{"formula": "amorphous InGaZnO4 (cooled at 3 K/ps)", "case": "In atom (bonded to 6 O; 3.51 Å from the defect) at an O vacancy (charge +2; the missing O was bonded to 1 In, 1 Ga and 2 Zn; nearest metals Zn at 2.2 Å, In at 2.5 Å, Ga at 2.7 Å, Zn at 3.0 Å and In at 3.5 Å)", "xc": "LAK on r²SCAN geometries", "remark": "such values missed their lab check, which had only other elements; a learned potential made the glass; includes a lasting rearrangement of the glass", "nuclear quadrupole interaction constant C_Q(¹¹⁵In) [MHz]": 93}